First-principles data

Q: What does rev-vdW-DF2 give for an ordered monolayer of the thiol C7H8S (R-SH → RS* + ½ H2, R = benzyl) on clean Ta(110) (3.72 molecules per nm², 2 per cell) (remark: a ring has leant over, and binds through its carbons)?
A: The ⟨N_bonds⟩ (molecule–surface) is 8.5 per molecule, the mean bond length between adsorbate C and surface Ta is 2.39 Å and the mean bond length between adsorbate S and surface Ta is 2.63 Å.

Task: estimate the PBEsol on r²SCAN geometries result for a-SiOₓ with x = 1.5 and one extra Ti atom (mean over cells' lowest sites) (remark: not checked against measurements; the glass is a bond-switching model; inside a band).
Answer: charge-state transition level (3+/2+) referenced to the VBM -0.97 eV